Calculated properties

Compound  Space group  Case  Theory  QE at 160 nm [%]
hexagonal barium aluminate  P63, no. 173  wavelength: 160, thickness: 2000, diameter: 50, bias: 3, gap: HSE06, bands: semilocal  a photodiode's simulation (drift-diffusion, with HSE06's gap and AMSET on r2SCAN's bands)  100